Simulation summary

1. Ge2LiMn3Te6 in C2/m, No. 12: r2SCAN volume per atom 25.2 Å³ per atom
2. CoCr4O8Zn in F-43m, No. 216, temperature: 300: Boltzmann equation in r2SCAN+U mean fractional linewidth ⟨Γ/ω⟩ at T = 300 K from the r2SCAN+U phonon Boltzmann equation 0.50 %, relative contribution of phonon coherences to the lattice thermal conductivity at 300 K (BTE, r2SCAN+U) 1.00 %
3. Ag2WMoO6 in Fm-3m: r2SCAN heat of formation -1.57 eV per atom
4. Mg2Cu3Zn in P63/mmc: r2SCAN, for the best-conducting or the mean polarisation lowest plasmon excitation energy (polarization-averaged or polarized along the best-conducting direction) 11.91 eV
5. B2IrLa2Ni in P21, No. 4: phonons alone in r2SCAN, at 300 K electronic mean free path ℓ at T = 300 K calculated with r²SCAN 2.2 nm
6. B2IrO6Sc in R-3, No. 148, temperature: 300: Boltzmann equation in the hybrid HSE06 HSE06 lattice thermal conductivity κ_lat at 300 K, averaged over x, y and z 25.2 W/(m K), lowest directional lattice thermal conductivity at 300 K from the Boltzmann transport equation with HSE06 18.63 W/(m K), ratio of κL along the most conductive direction to that along the least conductive at 300 K (Boltzmann transport, HSE06) 1.53, mean relative phonon linewidth at 300 K (BTE, HSE06) 0.80 %, relative coherence contribution to the lattice thermal conductivity at 300 K (BTE, HSE06) 1.01 %
7. Mg2NiO3 in Immm, No. 71, temperature: 300, grain: 20: Boltzmann equation in PET-OMat, on a structure that the potential relaxed and DFT didn't orientationally averaged lattice thermal conductivity κ_lat with grain-boundary scattering (d = 20 nm, T = 300 K, ML potential, BTE) 8.06 W/(m K)
8. S4SeSn5 in Cmc21, No. 36, temperature: 600, bands: hse06, carriers: holes, doping: 19: strained cells' stresses (r2SCAN) P-wave modulus (AMSET input) 42 GPa
9. N4NbTi4 in I4/m, No. 87, spin-orbit: if heavy: r2SCAN ωln 33.2 meV, clean-limit London penetration depth (r2SCAN, with any spin-orbit correction) 65 nm, r2SCAN superconducting coherence length in the clean limit, including any spin-orbit correction 125 nm, superconducting gap variation across the Fermi surface (r2SCAN, SOC-corrected where applicable) 65 %, λ⟨ω²⟩ (r2SCAN, with any SOC correction) 922 meV²
10. Mo3NaSe5Tc3Te3 in R3, No. 146: r2SCAN with spin-orbit coupling spin splitting at the bottom of the conduction band with the r2SCAN meta-GGA 50 meV, valley splitting at the valence band maximum (r2SCAN) 0.000 meV
11. Cd3MgSb8 in C222, No. 21, temperature: 600, bands: hse06, carriers: holes, doping: 19: r2SCAN's bands fitted to HSE06's (with spin-orbit coupling) energy gap Eg of the band structure used, at the HSE06+SOC level 0.62 eV
12. Al4MgTi2Zn in Pmmm, No. 47: r2SCAN compression modulus 102 GPa